{"formula": "TaNbN2", "sg": "Cm", "xc": "WC", "calculated energy band gap [eV]": 0.00}
{"formula": "molybdenum germanide Mo5Ge3", "sg": "#140", "case": "[110] axis strained by -2.25%, remaining dimensions unchanged", "xc": "hybrid DFT (HSE06)", "calculated energy band gap [eV]": 0.00, "experiment": "unstrained Mo5Ge3 (I4/mcm): band gap 0 eV (metallic, no gap)"}
{"formula": "Ta2Au", "sg": "I4/mmm", "xc": "DFT (PBEsol)", "calculated energy band gap [eV]": 0.00}
{"formula": "strontium lead selenide Sr4PbSe5", "sg": "#139", "xc": "hybrid DFT (HSE06)", "calculated energy band gap [eV]": 1.82}
{"formula": "intermetallic HfFeAl5", "sg": "#123", "case": "at 2.5 GPa", "xc": "hybrid DFT (HSE06)", "calculated energy band gap [eV]": 0.00}
{"formula": "intermetallic Co7Ni", "sg": "#187", "case": "lattice parameters set to Co7Pd values", "xc": "DFT (r2SCAN)", "calculated energy band gap [eV]": 0.00}
{"formula": "calcium copper oxide CaCuO2", "sg": "#65", "case": "at 4 GPa", "xc": "HSE12", "remark": "doubtful", "calculated energy band gap [eV]": 0.22, "experiment": "CaCuO2 (P4/mmm) at ambient pressure: band gap 1.5 eV"}
{"formula": "CrO", "sg": "P42/mmc", "case": "-1.6% biaxial strain in the (001) plane", "xc": "PBEsol+SOC", "calculated energy band gap [eV]": 0.31}
{"formula": "chromium carbide CrC2", "sg": "#191", "xc": "DFT (r2SCAN)", "remark": "not the ground state", "calculated energy band gap [eV]": 0.00}
{"formula": "CrFe2Ni9", "sg": "P4/mmm", "xc": "DFT (PBEsol)", "calculated energy band gap [eV]": 0.00}
{"formula": "zinc gallium tin nitride ZnGa2SnN4", "sg": "#6", "xc": "HSEsol", "calculated energy band gap [eV]": 1.44}
{"formula": "As5GaIn7Sb3", "sg": "#160", "xc": "TASK", "calculated energy band gap [eV]": 0.00}